According to AM05, L12 CrNi3 (space group Pm-3m) (+2% uniaxial strain along [001], other dimensions held) has a net magnetization of 0.54 μB/atom.

According to PBEsol, ordered V3Mo0.5W1.5 (space group Amm2) has a N(E) within ~0.4 eV of EF of 1.035 states/eV per atom, a maximum zone-centre vibrational frequency of the computational cell of 300.8 cm^-1 and a V3W2–V3Mo2 mixing energy (I4/mmm endmembers as reference) of 1.095 meV per atom.